First-principles data

Within PBEsol, for the best-conducting or the mean polarisation, tetragonal SrZrSe2 (P4/mmm) (wavelength: 633, thickness: 10) is found to have a lowest plasmon energy (best-conducting or mean polarization) of 2.01 eV.
NaAuSe (Pnma) was studied in r2SCAN+rVV10, where its theoretical density equals 6.93 g cm⁻³, its energy relative to the most stable decomposition products equals 27 meV atom⁻¹ and its atomisation energy per atom equals 3.22 eV per atom.
Within DFT (r2SCAN), orthorhombic BaSn (Cmcm) is found to have a net magnetization of 0.00 Bohr magnetons per atom.
Within DFT (r2SCAN), monoclinic Bi2CdSe3Cl2 (C2/m) is found to have a net magnetization of 0.00 Bohr magnetons per atom.